Calculated properties

According to HISS, germanium replacing silicon paired with magnesium replacing silicon in 4H-SiC (P63mc) (hk configuration on Si sites, total magnetic moment 1 μ_B for q = -1 and 0 μ_B for q = -2) (remark: the pair isn't bound at some charges) has a generalized coordinate change ΔQ, charge states -1/-2 of 0.92 amu^½ Å and a ΔR_max between charge states -1 and -2 of 0.08 angstrom.

At the B3LYP-D4/C-PCM level, the second transition state in the aqueous cleavage of the Si-N bond of Si(OH)3-N(SiH3)2 (a cluster model of silicon nitride) by water (helped by acetic acid) (3 further explicit waters, etchant at 1 mol/L, associative path; at this point: Si-N breaks and H transfer) shows a Si–N distance to the leaving group of 2.061 angstrom and a magnitude of the imaginary wavenumber of 680 cm^-1.

According to LDA, wurtzite AlN with Ca on 8.33% of the cation sites and Hf on 8.33% of the cation sites ((0001) film at -1% biaxial strain, one quasi-random Al40Ca4Hf4N48 cell, lowest unconstrained path found for polarization reversal in 48 formula units) (remark: not checked against measurements) has a transition-state energy for polarization switching, relative to the initial polar state of 75.8 meV per formula unit.

According to r2SCAN molecular dynamics, one impact of a neutral 50 eV Ar atom on H/Si(100)-(2×1) (two H per dimer, one on each atom) (impinging along the normal 0.1 Å from the centre of the widest gap in the top atoms, path 1.91 Å from Si at depth 1.2 Å and 0.15 Å from Si at depth 2.5 Å below the top, 0 K substrate) (remark: not checked against measurements; the slab is thin for this impact; one trajectory, not a mean) has a kinetic energy of the Si ejected from the back of 22.99 eV and an exit angle of the Si ejected from the back (from the normal) of 10 degrees.

At the HSE06-D3(BJ)//r2SCAN+rVV10 with a CCSD(T) cluster correction level, the etch step (*N)2(*NH)Ge(NH2) + HCl(g) → (*N)2(*NH)GeCl + NH3(g) (HCl replacing NH2; Ge in place of the reacting Si atom) on β-Si3N4(0001) with NH2 and NH coverages of 6.0 and 6.0 nm⁻² (simulation cell of 1.50 nm²) (remark: r2SCAN+rVV10 missed its lab check on barriers; a higher saddle may lie on the way; the saddle covers only a later part of the step) shows a transition-state energy relative to the separated reactants of 0.52 eV.

According to G0W0@ωB97X-D3(BJ)//ωB97X-D3(BJ), gaseous Mo(NtBu)2F2 (name: bis(tert-butylimido)difluoromolybdenum) (remark: not checked against measurements) has an ionisation energy of occupied level 13, counted from the highest, degenerate levels grouped of 14.6 eV, an ionisation energy of occupied level 14, counted from the highest, degenerate levels grouped of 15.1 eV, an ionisation energy of occupied level 15, counted from the highest, degenerate levels grouped of 15.2 eV, an ionisation energy of occupied level 16, counted from the highest, degenerate levels grouped of 15.4 eV, an ionisation energy of occupied level 17, counted from the highest, degenerate levels grouped of 15.6 eV and an ionisation energy of occupied level 18, counted from the highest, degenerate levels grouped of 15.6 eV.

According to r2SCAN, lithium interstitial migration in TiSi2 (Cmcm) (lattice constants a < c < b) has a local magnetic moment on Li in the transition state of 0 μ_B, a defect relaxation volume in the saddle-point configuration of 18.1 Å³, a shortest Li-Si interatomic distance at the saddle point of 2.15 angstrom and a shortest Li-Ti interatomic distance at the saddle point of 2.49 angstrom.

At the HSE06 on r2SCAN+rVV10 geometries level, polar Pca2₁ Hf0.5Zr0.5O2 containing Sr on 3.12% of cation sites together with compensating O-site vacancies on 1.56% of O sites (in-plane lattice fixed to the polar phase's (001) plane at -2% biaxial strain, most stable orientation of this phase, one Zr16Hf15SrO63 special quasirandom structure) (remark: not checked against measurements) shows a calculated energy band gap (counting any defect levels) of 5.24 eV.

According to PBEsol, the band of the O-H stretch of OH bonded to Si (one mode per cell) at the reacting site after the step O-HfCl3* + H2O2 → O-HfCl2(OOH)* + HCl (earlier: HfCl4 binds at O-H and loses Cl as HCl) on SiO2(101) (α-cristobalite, 4.9 single silanols/nm²) (in-plane cell area of 1.6 nm²) (remark: such values missed their lab check in r2SCAN+rVV10; the product may have lower forms) has an ω_harm of 3621 cm^-1.

At the r2SCAN-D4//ωB97X-D3(BJ) level, the gas-phase dissociative electron attachment e⁻ + Ge(OH)(iPr-amd) → Ge(iPr-amd)⁻ (rearranged) + OH (iPr-amd: N,N'-diisopropylacetamidinato) (remark: not checked against measurements) shows a 0 K thermochemical limit for the reaction of 3.75 eV.

According to LAK on r2SCAN geometries, an O atom (bonded to 2 Ga and 2 Zn; 3.63 Å from the defect) at interstitial H (charge +1; as a hydroxyl; nearest metals Ga at 2.4 Å, Ga at 2.6 Å, Ga at 2.8 Å, In at 3.1 Å and Zn at 3.1 Å) in amorphous phase of In-Ga-Zn-O with 2:1:1 cation stoichiometry (remark: such values missed their lab check; a learned potential made the glass) has a NQCC C_Q for ¹⁷O of -3.04 MHz.

At the B3LYP-D4/C-PCM level, the first transition state in the aqueous cleavage of the Zr-O bond of Zr(OH)3-OZr(OH)3 (a cluster model of ZrO2) by acetic acid (3 further explicit waters, etchant at 1 mol/L, a path on which the metal first binds the new group; at this point: Zr-O forms and H transfer) shows a Zr–O distance to the leaving group of 2.181 angstrom, a magnitude of the imaginary wavenumber of 34 cm^-1, a d(Zr–O) of the forming bond of 3.406 angstrom and an angle between the incoming and leaving groups at the reaction center of 69 degrees.

According to PBEsol, the band of the Ti-N stretch of N bonded to Hf and five Ti (mixed with the motion of the slab's own bonds; one mode per cell) at the reacting site after the step HfCl4 → HfCl3* + Cl* on uncovered TiN(100) (in-plane cell area of 1.2 nm²) (remark: the product may have lower forms) has a mean bond distance of the stretching bonds of 2.213 angstrom.

At the r2SCAN-D4/SMD//B3LYP-D4 level, aqueous-phase Si–N bond cleavage by H2O in the silicon nitride model cluster SiF3-N(SiH3)2 (no further explicit waters, etchant at 1 mol/L, associative path) (remark: this method missed its lab check; ωB97M-V's Si-N barriers are far below those from measured etch rates) shows a Gibbs energy of activation at 25 °C taken as the largest increase from the reactants or any preceding minimum of 103.0 kJ/mol and a log10 of the pseudo-first-order Eyring rate constant per bond in s⁻¹ at 25 °C in pure water of -5.3.

At the r2SCAN with semicore states level, an O atom (bonded to 2 In and 2 Ga at 1.84 to 2.31 Å) in non-crystalline In-Ga oxide of metal composition In:Ga = 2:1 (sample 8, generated by quenching, no defect introduced) (remark: such values missed their lab check; a learned potential made the glass) shows a NQCC C_Q for ¹⁷O of -1.59 MHz.

At the LDA level, polar Pca2₁ Hf0.75Zr0.25O2 containing Sc on 12.5% of cation sites together with compensating O-site vacancies on 3.12% of O sites (zero stress, single Hf21Zr7Sc4O62 SQS, single domain, axis 1 ∥ long axis, axis 3 ∥ P (fluorite reference)) (remark: not checked against measurements; the polar phase is strongly distorted; functionals disagree widely) shows a piezoelectric coefficient e33 of -0.16 C/m².

According to PBE0-D3(BJ)/SMD//B3LYP-D4 with no outer waters and a literature proton hydration energy, the aqueous [CuF(H2O)5]²⁺/⁺ couple (remark: the same calculation in ωB97M-V/SMD missed its lab check; the method's mean absolute error on like measurements is 0.38 V) has a standard redox potential (vs. SHE) of 3.03 V.

According to PBEsol, Hf0.5Zr0.5O2 with the monoclinic P21/c structure and dual cation substitution by Al (9.38%) and V (9.38%) (fully relaxed, single Hf13Zr13Al3V3O64 SQS) has a mean static dielectric constant at fixed strain of 21.5, a smallest principal component of the clamped static dielectric tensor of 16.9, a middle principal static relative permittivity at fixed strain of 22.9 and a maximum principal value of the clamped static dielectric tensor (constant strain) of 24.8.

According to r2SCAN, GaSb (F-43m) ([211] tensile deformation with full transverse and shear relaxation) has an elastic modulus E in the small-strain limit of 89 GPa.

At the r2SCAN+rVV10//rev-vdW-DF2 level, the reaction Ir(EtCp)(CO)2* → Ir(EtCp)(CO)* + CO* on Ir(111) precovered with 1.9 (EtCp) per nm² (in-plane cell area 1.61 nm²) (remark: the same calculation in rev-vdW-DF2 missed its lab check on clean surfaces' barriers; an adsorbate's ring lies on the surface, and has nearly left its metal) shows an activation energy from the adsorbed reactant of 0.33 eV.

According to PBEsol on rescaled r2SCAN geometries, a substrate-free layer, 2.97 nm thick, parallel to the (111) plane of TaC (Fm-3m) (23-layer slab, Ta-terminated on both sides) (remark: not checked against measurements) has an energy per atom relative to the bulk crystal at 0 K (excess atoms referenced to Ta metal) of 0.097 eV atom⁻¹ and a surface energy per nominal area at 0 K (excess atoms referenced to Ta metal) of 2.10 J/m².

At the r2SCAN molecular dynamics level, a recoiling Al atom in AlSb (F-43m) (bonded to 4 Sb, 144-atom cell at 0 K, kicked along [-1 0.15 0.55], 46° from pointing at a bonded neighbour, on a line that passes 1.2 Å from the Sb atom 5.0 Å ahead, one trajectory after a recoil of 20.6 eV) shows an E_kin of the PKA at 3.72 fs of 19.85 eV, an E_kin of the PKA at 5.62 fs of 19.00 eV, an E_kin of the PKA at 7.56 fs of 17.93 eV, an E_kin of the PKA at 10.59 fs of 16.37 eV, an E_kin of the PKA at 15.88 fs of 15.54 eV and an E_kin of the PKA at 24.41 fs of 14.84 eV.

At the DD-r2SCAN level, bismuth replacing aluminum in rhombohedral LaAlO3 (M_tot = 0 μ_B at q = +2, M_tot = 1 μ_B at q = +1) (remark: one charge is never the lowest (negative U); such values missed their lab check) shows a full width at half maximum of the emission band at 0 K for electron capture at charge +2 of 0.77 eV and a photoluminescence linewidth at 0 K for recombination of a valence-band hole with the defect in charge state +1 of 0.67 eV.

According to r2SCAN ΔSCF on r2SCAN+rVV10 geometries, a Si atom (in Cl2HSi; bonded to H and 2 Cl, and to O of the surface) of reacted SiH2Cl2 (split into Cl2H2OSi (with OH from the slab, with no bond to the surface) and H (on Ge)) on (OH + H)/Ge(100)-(2×1) (one pair per dimer, all OH on one side of the row) (adsorption density 0.78 nm⁻²) (remark: its lab check passed, but had no case like this; other products may be lower) has a Si 2p3/2 BE (vs. E_vac of the adsorbate-free surface, one-point calibration to experiment) of 107.67 eV.